When TaRh3 on 4H-SiC(000-1) is calculated with r2SCAN with HSE06 band edges (remark: this method failed its lab check), the n-type SBH is 0.90 eV and the p-type SBH is 2.24 eV.
We ran r2SCAN with HSE06 band edges on Lu3Si5 on CdZnTe2(001) (remark: this method failed a lab check: a barrier's change between two contacts on one III–V crystal; this method failed a lab check: a barrier's change between two nitrides or other such compounds on Si or Ge) and found that its n-type SBH is 0.64 eV and its p-type SBH is 0.84 eV.
When Er3Si5 deposited on Si(001), with interfacial Mo is calculated with r2SCAN with HSE06 band edges (remark: this method failed its lab check; 4f levels left out), the n-type SBH is 0.32 eV and the p-type SBH is 0.80 eV.
When YIr2 deposited on BP(001) is calculated with r2SCAN with HSE06 band edges (remark: this method failed its lab check), the n-type SBH is 1.01 eV and the p-type SBH is 0.94 eV.
When WSi2 deposited on CdSe(000-1) is calculated with r2SCAN with HSE06 band edges (remark: this method failed a lab check: a barrier's change between two contacts on one III–V crystal; this method failed a lab check: a barrier's change between two nitrides or other such compounds on Si or Ge), the n-type SBH is -0.12 eV and the p-type SBH is 1.53 eV.
When a film of hexagonal NiSb(0001) on hexagonal CdSe(11-20) is calculated with r2SCAN+rVV10 with HSE06 band edges (remark: this method failed a lab check: a barrier's change between two metals on one substrate), the n-type SBH is 0.00 eV and the p-type SBH is 1.46 eV.
We ran r2SCAN+rVV10 with HSE06 band edges on a film of orthorhombic W2C(101) on cubic K2SnCl6(111) (remark: this method failed a lab check: a barrier's change between two metals on one substrate) and found that its n-type SBH is -0.14 eV and its p-type SBH is 3.84 eV.
We ran r2SCAN+rVV10 with HSE06 band edges on a film of cubic ZrRu(110) on cubic BP(110) (remark: this method failed a lab check: a barrier's change between two metals on one substrate) and found that its n-type SBH is 0.81 eV and its p-type SBH is 1.14 eV.